r2SCAN meta-GGA gives the bound Br–vacancy pair, with the vacancy on the Ti site, in hexagonal Ti5Si3 [P63/mcm] (energetically preferred Ti site, 5 Ti and 3 Si around Br, vacancy creation energy counted, Br supplied by Br2 gas, removed Ti transferred to its elemental reservoir) (remark: not checked against measurements) an E_sol (no ZPE) of 2.27 eV and a heat of solution with zero-point correction of 2.30 eV. r2SCAN+rVV10 on r2SCAN geometries predicts that an extra Au atom in amorphous HfO2 (charge -1, Fermi level at mid-gap, mean over cells' lowest sites) (remark: not checked against measurements; a learned potential made the glass; the glass settled further in some cells) has an incorporation energy with respect to bulk Au of 2.36 eV and a solution energy relative to a free gold atom of -1.45 eV.